Computed values

compound; space group; system; functional; remark; result
beta-Si3N4; P63/m; C on N's site next to O on N's site, in its lowest form at each charge; r2SCAN; "the pair may not be bound; the supercell may bias an open shell's anisotropy; not checked against measurements"; "minimum eigenvalue of the elastic dipole tensor P(q = +1), electron chemical potential at the VBM (positive for a defect that expands the host) 1.9 eV; intermediate principal value of the elastic dipole tensor (positive = expansive) for charge state +1, Fermi level at the VBM 4.9 eV; maximum eigenvalue of the elastic dipole tensor Pij for q = +1 and EF = E_VBM (positive = expansive) 5.6 eV"
c-indium oxide; -; interstitial N, lowest-energy structure on the migration pathway; HSE06; "a rival form or path lies close; not checked against measurements"; "minimum eigenvalue of the elastic dipole tensor P(q = +3), electron chemical potential at the VBM (positive for a defect that expands the host) 16.3 eV; intermediate principal value of the elastic dipole tensor (positive = expansive) for charge state +3, Fermi level at the VBM 19.4 eV; maximum eigenvalue of the elastic dipole tensor Pij for q = +3 and EF = E_VBM (positive = expansive) 21.4 eV"
4H-silicon carbide; -; B dopant on a C site next to interstitial H, ground-state configuration in each charge state; DD-r2SCAN; "the pair may not be bound; not checked against measurements"; "minimum eigenvalue of the elastic dipole tensor P(q = -2), electron chemical potential at the VBM (positive for a defect that expands the host) 7.0 eV; intermediate principal value of the elastic dipole tensor (positive = expansive) for charge state -2, Fermi level at the VBM 9.5 eV; maximum eigenvalue of the elastic dipole tensor Pij for q = -2 and EF = E_VBM (positive = expansive) 20.7 eV"
monoclinic HfO2; P21/c; Ti on Hf's site next to interstitial H, in its lowest form at each charge; r2SCAN; "the supercell may bias an open shell's anisotropy; not checked against measurements"; "minimum principal component of the elastic dipole tensor for q = 0 (positive = expansive) -5.0 eV; P2 (q = 0), elastic dipole tensor eigenvalue with P1 ≤ P2 ≤ P3 (positive for expansion) -4.1 eV; largest principal value of the elastic dipole tensor in charge state 0 (positive for lattice expansion) 0.6 eV"
anatase titanium dioxide; -; N dopant on an O site next to a N dopant on an O site, ground-state configuration in each charge state; r2SCAN; "the pair may not be bound; not checked against measurements"; "minimum eigenvalue of the elastic dipole tensor P(q = -2), electron chemical potential at the VBM (positive for a defect that expands the host) 1.0 eV; intermediate principal value of the elastic dipole tensor (positive = expansive) for charge state -2, Fermi level at the VBM 9.4 eV; maximum eigenvalue of the elastic dipole tensor Pij for q = -2 and EF = E_VBM (positive = expansive) 9.6 eV"
alpha-alumina; R-3c, rhombohedral; interstitial Ru, ground-state configuration in each charge state; HSE06; not checked against measurements; "minimum eigenvalue of the elastic dipole tensor P(q = +2), electron chemical potential at the VBM (positive for a defect that expands the host) 16.2 eV; intermediate principal value of the elastic dipole tensor (positive = expansive) for charge state +2, Fermi level at the VBM 16.2 eV; maximum eigenvalue of the elastic dipole tensor Pij for q = +2 and EF = E_VBM (positive = expansive) 40.4 eV"
monoclinic zirconia; P2_1/c, monoclinic; Cr dopant on a Zr site, ground-state configuration in each charge state; DD-r2SCAN; "the supercell may bias an open shell's anisotropy; not checked against measurements"; "minimum eigenvalue of the elastic dipole tensor P(q = -1), electron chemical potential at the VBM (positive for a defect that expands the host) -11.0 eV; intermediate principal value of the elastic dipole tensor (positive = expansive) for charge state -1, Fermi level at the VBM -2.9 eV; maximum eigenvalue of the elastic dipole tensor Pij for q = -1 and EF = E_VBM (positive = expansive) 1.2 eV"
α-quartz silica; P3_221, trigonal; interstitial Pt, ground-state configuration in each charge state; r2SCAN; not checked against measurements; "minimum principal component of the elastic dipole tensor for q = 0 (positive = expansive) 1.0 eV; P2 (q = 0), elastic dipole tensor eigenvalue with P1 ≤ P2 ≤ P3 (positive for expansion) 6.3 eV; largest principal value of the elastic dipole tensor in charge state 0 (positive for lattice expansion) 8.9 eV"
wurtzite AlN; P63mc; Si on Al's site, in its lowest form at each charge; DD-r2SCAN; not checked against measurements; "minimum eigenvalue of the elastic dipole tensor P(q = -1), electron chemical potential at the VBM (positive for a defect that expands the host) 1.1 eV; intermediate principal value of the elastic dipole tensor (positive = expansive) for charge state -1, Fermi level at the VBM 3.7 eV; maximum eigenvalue of the elastic dipole tensor Pij for q = -1 and EF = E_VBM (positive = expansive) 9.1 eV"
wurtzite zinc oxide; -; vacancy on the Zn sublattice next to interstitial H, ground-state configuration in each charge state; DD-r2SCAN; not checked against measurements; "minimum eigenvalue of the elastic dipole tensor P(q = -1), electron chemical potential at the VBM (positive for a defect that expands the host) -1.8 eV; intermediate principal value of the elastic dipole tensor (positive = expansive) for charge state -1, Fermi level at the VBM -0.7 eV; maximum eigenvalue of the elastic dipole tensor Pij for q = -1 and EF = E_VBM (positive = expansive) -0.1 eV"
diamond cubic silicon; Fd-3m, cubic; interstitial F, ground-state configuration in each charge state; HSE06; -; "minimum eigenvalue of the elastic dipole tensor P(q = +1), electron chemical potential at the VBM (positive for a defect that expands the host) 4.2 eV; intermediate principal value of the elastic dipole tensor (positive = expansive) for charge state +1, Fermi level at the VBM 4.2 eV; maximum eigenvalue of the elastic dipole tensor Pij for q = +1 and EF = E_VBM (positive = expansive) 16.8 eV"
wurtzite gallium nitride; P6_3mc, hexagonal; B dopant on a Ga site next to a B dopant on a Ga site, ground-state configuration in each charge state; r2SCAN; not checked against measurements; "minimum eigenvalue of the elastic dipole tensor P(q = +1), electron chemical potential at the VBM (positive for a defect that expands the host) -29.8 eV; intermediate principal value of the elastic dipole tensor (positive = expansive) for charge state +1, Fermi level at the VBM -25.7 eV; maximum eigenvalue of the elastic dipole tensor Pij for q = +1 and EF = E_VBM (positive = expansive) -13.4 eV"
cubic diamond (carbon); -; substitutional Ge dopant next to interstitial H, ground-state configuration in each charge state; HSE06; -; "minimum eigenvalue of the elastic dipole tensor P(q = +1), electron chemical potential at the VBM (positive for a defect that expands the host) 36.5 eV; intermediate principal value of the elastic dipole tensor (positive = expansive) for charge state +1, Fermi level at the VBM 37.1 eV; maximum eigenvalue of the elastic dipole tensor Pij for q = +1 and EF = E_VBM (positive = expansive) 56.4 eV"
β-gallium oxide; C2/m, monoclinic; F dopant on an O site, ground-state configuration in each charge state; r2SCAN; not checked against measurements; "minimum eigenvalue of the elastic dipole tensor P(q = +1), electron chemical potential at the VBM (positive for a defect that expands the host) -0.3 eV; intermediate principal value of the elastic dipole tensor (positive = expansive) for charge state +1, Fermi level at the VBM 2.4 eV; maximum eigenvalue of the elastic dipole tensor Pij for q = +1 and EF = E_VBM (positive = expansive) 2.7 eV"
zinc-blende aluminum arsenide; F-43m, cubic; C dopant on an As site next to a vacancy on the As sublattice, ground-state configuration in each charge state; DD-r2SCAN; not checked against measurements; "minimum eigenvalue of the elastic dipole tensor P(q = +2), electron chemical potential at the VBM (positive for a defect that expands the host) -8.1 eV; intermediate principal value of the elastic dipole tensor (positive = expansive) for charge state +2, Fermi level at the VBM -7.3 eV; maximum eigenvalue of the elastic dipole tensor Pij for q = +2 and EF = E_VBM (positive = expansive) -2.9 eV"
rutile germanium dioxide; P4_2/mnm, tetragonal; As dopant on a Ge site next to interstitial H, ground-state configuration in each charge state; DD-r2SCAN; not checked against measurements; "minimum principal component of the elastic dipole tensor for q = 0 (positive = expansive) 17.7 eV; P2 (q = 0), elastic dipole tensor eigenvalue with P1 ≤ P2 ≤ P3 (positive for expansion) 21.6 eV; largest principal value of the elastic dipole tensor in charge state 0 (positive for lattice expansion) 27.1 eV"